r²SCAN predicts that TiAsSe (Immm) has an interband contribution to ε2 at 0.5 eV of 30, an interband contribution to ε2 at 0.75 eV of 20, an interband contribution to ε2 at 1 eV of 16, an interband contribution to ε2 at 1.25 eV of 17, an interband contribution to ε2 at 1.5 eV of 32 and an interband contribution to ε2 at 2 eV of 20.
r²SCAN gives TaFe3 (Fm-3m, no. 225) an interband contribution to ε2 at 3 eV of 15 and an interband contribution to ε2 at 5 eV of 13.
r²SCAN gives Cu3BSe4 (I-42m, no. 121) an interband contribution to ε2 at 3 eV of 0.24 and an interband contribution to ε2 at 5 eV of 8.5.
r²SCAN predicts that YTa2B6 (P6/mmm) has an interband contribution to ε2 at 3 eV of 13 and an interband contribution to ε2 at 5 eV of 7.8.
r²SCAN predicts that FePd4 (I4/m, no. 87) has an interband contribution to ε2 at 0.5 eV of 93, an interband contribution to ε2 at 0.75 eV of 76, an interband contribution to ε2 at 1 eV of 56, an interband contribution to ε2 at 1.25 eV of 56, an interband contribution to ε2 at 1.5 eV of 45 and an interband contribution to ε2 at 2 eV of 25.
r²SCAN predicts that Sr2Cu4Sb3As (P-4m2, no. 115) has an interband contribution to ε2 at 0.5 eV of 58, an interband contribution to ε2 at 0.75 eV of 27, an interband contribution to ε2 at 1 eV of 13, an interband contribution to ε2 at 1.25 eV of 6.8, an interband contribution to ε2 at 1.5 eV of 4.7 and an interband contribution to ε2 at 2 eV of 5.0.
r²SCAN predicts that Mo3S3Br (R-3) has an interband contribution to ε2 at 3 eV of 14 and an interband contribution to ε2 at 5 eV of 8.5.
r²SCAN predicts that YNiSb2 (P4/nmm, no. 129) has an interband contribution to ε2 at 3 eV of 10 and an interband contribution to ε2 at 5 eV of 8.4.
r²SCAN gives WCr3 (P4/mmm, no. 123) an interband contribution to ε2 at 0.5 eV of 13, an interband contribution to ε2 at 0.75 eV of 14, an interband contribution to ε2 at 1 eV of 18, an interband contribution to ε2 at 1.25 eV of 21, an interband contribution to ε2 at 1.5 eV of 27 and an interband contribution to ε2 at 2 eV of 35.
r²SCAN predicts that Ir6Zn5Sn (Immm, no. 71) has an interband contribution to ε2 at 3 eV of 12 and an interband contribution to ε2 at 5 eV of 5.5.
r²SCAN+rVV10 predicts that Ca4NTe2 (I4/mmm, no. 139) has an interband contribution to ε2 at 3 eV of 2.0 and an interband contribution to ε2 at 5 eV of 12.
r²SCAN+rVV10 gives La4Ni3Sb8 (I-42m, no. 121) an interband contribution to ε2 at 0.5 eV of 96, an interband contribution to ε2 at 0.75 eV of 42, an interband contribution to ε2 at 1 eV of 29, an interband contribution to ε2 at 1.25 eV of 15, an interband contribution to ε2 at 1.5 eV of 12 and an interband contribution to ε2 at 2 eV of 10.
r²SCAN gives ZrNiBC (P4/nmm, no. 129) an interband contribution to ε2 at 3 eV of 11 and an interband contribution to ε2 at 5 eV of 9.6.
r²SCAN gives ThCr2Si2-type TlCo2S2 an interband contribution to ε2 at 3 eV of 7.2 and an interband contribution to ε2 at 5 eV of 8.5.
r²SCAN predicts that Mg13Al16 (I-43m, no. 217) has an interband contribution to ε2 at 3 eV of 7.0 and an interband contribution to ε2 at 5 eV of 1.3.
r²SCAN gives CaRh4Sb12 (Im-3, no. 204) an interband contribution to ε2 at 0.5 eV of 37, an interband contribution to ε2 at 0.75 eV of 21, an interband contribution to ε2 at 1 eV of 9.3, an interband contribution to ε2 at 1.25 eV of 6.5, an interband contribution to ε2 at 1.5 eV of 14 and an interband contribution to ε2 at 2 eV of 28.
r²SCAN predicts that Ag5Al2 (C2/m) has an interband contribution to ε2 at 0.5 eV of 42, an interband contribution to ε2 at 0.75 eV of 26, an interband contribution to ε2 at 1 eV of 16, an interband contribution to ε2 at 1.25 eV of 13, an interband contribution to ε2 at 1.5 eV of 12 and an interband contribution to ε2 at 2 eV of 14.
r²SCAN gives SrScRh2 (P4/mmm, no. 123) an interband contribution to ε2 at 0.5 eV of 36, an interband contribution to ε2 at 0.75 eV of 40, an interband contribution to ε2 at 1 eV of 29, an interband contribution to ε2 at 1.25 eV of 20, an interband contribution to ε2 at 1.5 eV of 13 and an interband contribution to ε2 at 2 eV of 10.
r²SCAN predicts that Ti8N5 (P-4m2, no. 115) has an interband contribution to ε2 at 0.5 eV of 65, an interband contribution to ε2 at 0.75 eV of 51, an interband contribution to ε2 at 1 eV of 41, an interband contribution to ε2 at 1.25 eV of 33, an interband contribution to ε2 at 1.5 eV of 29 and an interband contribution to ε2 at 2 eV of 17.
r²SCAN predicts that LuTiSi (P4/nmm, no. 129) has an interband contribution to ε2 at 3 eV of 14 and an interband contribution to ε2 at 5 eV of 6.9.
r²SCAN gives PdGa8 (I4/mmm) an interband contribution to ε2 at 3 eV of 7.4 and an interband contribution to ε2 at 5 eV of 2.5.
r²SCAN predicts that TiZn6 (R-3m, no. 166) has an interband contribution to ε2 at 0.5 eV of 45, an interband contribution to ε2 at 0.75 eV of 28, an interband contribution to ε2 at 1 eV of 26, an interband contribution to ε2 at 1.25 eV of 23, an interband contribution to ε2 at 1.5 eV of 20 and an interband contribution to ε2 at 2 eV of 15.
r²SCAN predicts that TmRhB4 (Pbam, no. 55) has an interband contribution to ε2 at 0.5 eV of 28, an interband contribution to ε2 at 0.75 eV of 23, an interband contribution to ε2 at 1 eV of 18, an interband contribution to ε2 at 1.25 eV of 18, an interband contribution to ε2 at 1.5 eV of 15 and an interband contribution to ε2 at 2 eV of 14.
r²SCAN gives Sr2Rh4GaGe3 (P-4m2, no. 115) an interband contribution to ε2 at 3 eV of 8.0 and an interband contribution to ε2 at 5 eV of 4.7.
r²SCAN predicts that NbPt12Zn3 (P4/mmm, no. 123) has an interband contribution to ε2 at 0.5 eV of 57, an interband contribution to ε2 at 0.75 eV of 51, an interband contribution to ε2 at 1 eV of 46, an interband contribution to ε2 at 1.25 eV of 35, an interband contribution to ε2 at 1.5 eV of 37 and an interband contribution to ε2 at 2 eV of 37.
r²SCAN predicts that ZrCo3B2 (R-3m, no. 166) has an interband contribution to ε2 at 0.5 eV of 48, an interband contribution to ε2 at 0.75 eV of 41, an interband contribution to ε2 at 1 eV of 37, an interband contribution to ε2 at 1.25 eV of 37, an interband contribution to ε2 at 1.5 eV of 35 and an interband contribution to ε2 at 2 eV of 25.
r²SCAN predicts that Pd5TlP (P4/mmm, no. 123) has an interband contribution to ε2 at 0.5 eV of 25, an interband contribution to ε2 at 0.75 eV of 50, an interband contribution to ε2 at 1 eV of 57, an interband contribution to ε2 at 1.25 eV of 43, an interband contribution to ε2 at 1.5 eV of 35 and an interband contribution to ε2 at 2 eV of 23.
r²SCAN predicts that Ti5NbIn4 (P4/mmm, no. 123) has an interband contribution to ε2 at 3 eV of 15 and an interband contribution to ε2 at 5 eV of 10.
r²SCAN gives MnFe2AuN (P4/mmm, no. 123) an interband contribution to ε2 at 3 eV of 14 and an interband contribution to ε2 at 5 eV of 11.
r²SCAN predicts that Nb2O3 (C2/c, no. 15) has an interband contribution to ε2 at 3 eV of 9.5 and an interband contribution to ε2 at 5 eV of 4.5.
r²SCAN predicts that TiTa2Si6 (C222) has an interband contribution to ε2 at 0.5 eV of 47, an interband contribution to ε2 at 0.75 eV of 22, an interband contribution to ε2 at 1 eV of 18, an interband contribution to ε2 at 1.25 eV of 16, an interband contribution to ε2 at 1.5 eV of 16 and an interband contribution to ε2 at 2 eV of 16.
r²SCAN predicts that Zr4RhPd (P4/mmm, no. 123) has an interband contribution to ε2 at 3 eV of 14 and an interband contribution to ε2 at 5 eV of 11.